Task: estimate the ωB97M-V//r2SCAN+rVV10 result for the reaction Al(dmae)3* + 3 H* (on O) → Al vacancy holding 3 H + Al(dmae)3(g) (dmae = 2-dimethylaminoethoxide) at a top Al atom (originally bonded to 3 O) on bare α-Al2O3(0001) (1.37 nm² cell) (remark: not checked against measurements; a state may be metastable; crowded by its periodic images).
Answer: energy to desorb the etch product 6.71 eV

Q: What does B2GP-PLYP-D3(BJ)//ωB97X-D3(BJ) give for the gas-phase dissociation Co(allyl)(CO)3 → Co(CO)3 + allyl (remark: not checked against measurements; the double hybrid and the other functionals disagree; spin-contaminated)?
A: The bond dissociation energy D_0 is 4.20 eV.

Task: estimate the ωB97M-V/SMD//B3LYP-D4 result for aqueous-phase scission of the gallium–phosphorus bond in Ga(OH)2(H2O)-PH2 (a molecular model for GaP) by the OH⁻ ion (no further explicit waters, etchant at 1 mol/L, hydrolysis) (remark: this method missed its lab check; includes the metal's uptake of water; the metal may hold too few waters; with so few waters the separated reactants lie too high, so the etchant seems too reactive).
Answer: free energy of the pre-reaction complex with respect to the isolated reactants at 25 °C -93.9 kJ mol⁻¹, ΔG‡ relative to separated reactants (Ga-O forming, Ga-P breaking, H transfer, 25 °C) 0.6 kJ mol⁻¹ and Gibbs energy ΔG of the post-reactive complex relative to the reactants at infinite separation (25 °C) -105.9 kJ mol⁻¹

Task: estimate the ωB97M-V without VV10//ωB97X-D3(BJ) result for gaseous Hf(NMe2)2(OH) (name: bis(dimethylamido)(hydroxo)hafnium).
Answer: μ 0.63 D

Task: estimate the r2SCAN (VASP) result for Mo substituting for Al at the (111) coherent twin boundary in cubic scandium trialuminide in Pm-3m, #221 (twinned by reflection) (remark: not checked against measurements).
Answer: E_seg at the site nearest the fault plane, negative for binding -0.098 eV and change in the fault energy per 1% of sites (of the Al sites, estimated for a dilute random solution) -3.8 mJ/m²

Task: estimate the r2SCAN+rVV10 result for an SnS-type monolayer of SnSe (at +4% biaxial strain, uniform polarization reversal at fixed lattice, at the transition state) (remark: not checked against measurements).
Answer: distance from 5-fold coordinated tin to the nearest selenium atom 2.67 Å and longest Sn-Se distance for 5-coordinate Sn 3.55 Å

Q: What does PBEsol ΔSCF on r2SCAN+rVV10 geometries give for a C atom (in C3H8N; bonded to 3 H and N) of the adsorbed product of the step Hf(NEtMe)4 → Hf(NEtMe)3* + NEtMe* on bare Ge(100), with buckled dimers (p(2×2)) (coverage 0.78 per nm²) (remark: not checked against measurements; the product may have lower forms)?
A: The C 1s BE shift with respect to C attached to 3 H and one N in gas-phase tetrakis(ethylmethylamino)hafnium is -0.65 eV.

Task: estimate the LAK result for lanthanum on zirconium's site in a stack of monoclinic ZrO2(010) sandwiched between TiN(001) electrodes with 5.5 more oxygen atoms per nm² (7-fold O-coordinated site in m-ZrO2, 5.9 Å from the electrode's outermost plane at interface 1, 9.2×10¹³ cm⁻²) (remark: one site in one model).
Answer: charge state adopted at the electrode's Fermi energy -1 e, defect-induced gain in Bader electrons of the electrode -0.30 and Q_Bader(La) 2.17 e

Q: What does r²SCAN give for t-phase Hf0.5Zr0.5O2 (space group P42/nmc) with 3.12 cation% In and 3.12 cation% Ta (0 GPa, Hf15Zr15InTaO64 quasirandom supercell, single configuration) (remark: not checked against measurements)?
A: The calculated bandgap (counting any defect levels) is 4.5 eV.

Task: estimate the r²SCAN result for a free-standing 0.86 nm diameter [111] nanowire of W in Im-3m (10 atoms per repeat, 300 K, current along the wire) (remark: not checked against measurements).
Answer: ballistic conductance at E − E_F = -0.2 eV 9.12 G₀, ballistic conductance at E − E_F = -0.1 eV 9.17 G₀, ballistic conductance at E − E_F = +0.1 eV 10.7 G₀ and ballistic conductance at E − E_F = +0.2 eV 11.6 G₀

Q: What does ωB97X-D3(BJ) give for gaseous Al(EtCp)Me (name: (ethylcyclopentadienyl)(methyl)aluminium)?
A: The ZPE correction is 4.804 eV.

Q: What does ωB97M-V//r2SCAN+rVV10 with a CCSD(T) cluster correction give for the etch step (*NH)3SiF + CH3F(g) → (*NH)2SiF2 + *NH(CH3) (CH3F breaking the Si-N back bond; NH in place of three of the site's O neighbours) on hydroxylated (101) surface of α-cristobalite SiO2 with 4.9 single silanol groups nm⁻² (cell area 1.63 nm²) (remark: r2SCAN+rVV10 missed its lab check on barriers)?
A: The energy barrier from the adsorbed state is 2.87 eV, the saddle-point energy relative to the separated reactants is 2.50 eV and the activation energy of the reverse reaction is 3.07 eV.

Q: What does ωB97M-V//ωB97X-D3(BJ) give for removal of one neutral chlorine atom from gaseous TaCl4⁻ to leave TaCl3⁻ (remark: not checked against measurements; a ground state's spin is unsure)?
A: The energy of dissociation at 0 K is 4.92 eV.

Q: What does r²SCAN give for N on O's site in amorphous In-Ga-Zn oxide (In:Ga:Zn = 1:3:2) (at an O site originally bonded to Ga at 1.85 Å, Ga at 1.87 Å, Ga at 1.89 Å) (remark: a learned potential made the glass; not checked against measurements, and a related check on crystals missed; a single hole may be bound too weakly; one site in one model)?
A: The defect correlation energy U_eff is 0.30 eV.

Q: What does r²SCAN give for the 108 O atoms in amorphous In-Ga mixed oxide with a molar In-to-Ga ratio of 1:5 (defect-free quenched configuration #2) (remark: such values missed their lab check; a learned potential made the glass)?
A: The mean abs(C_Q) of O-17 over all sites is 4.83 MHz, the mean oxygen-17 quadrupolar coupling magnitude C_Q for the 91 atoms with 3 metal nearest neighbours is 5.20 MHz and the mean oxygen-17 quadrupolar coupling magnitude C_Q for the 17 atoms with 4 metal nearest neighbours is 2.80 MHz.

Task: estimate the PBEsol result for Cu on Ir(111)-supported pseudomorphic bilayer Rh (one adatom) (remark: the added element's arrangement is assumed).
Answer: nearest-neighbour distance to Rh at the saddle point for the most facile hop 2.39 Å, z_TS − z_top(clean) for the lowest-barrier hop 1.89 Å, Bader charge at the saddle point of the lowest-barrier hop 0.17 e and magnitude of the Hirshfeld atomic spin population N↑ − N↓ of the adatom at the easiest hop's saddle point 0.00 μB